Sr-doped tetragonal (P42/nmc) HfO2 with Sr on 3.12% of cation sites and compensating vacancies on 1.56% of O sites (εxx = εyy = -3% referred to the polar phase's (001) plane, this phase's own lowest-energy orientation, one SQS realization, Hf31SrO63) was studied in r2SCAN+rVV10 (remark: the tetragonal cell is distorted, and is tetragonal only on average), where its mean qB(Sr) equals 1.59 e, its mean qB(Hf) equals 2.72 e and its mean qB(O) equals -1.36 e.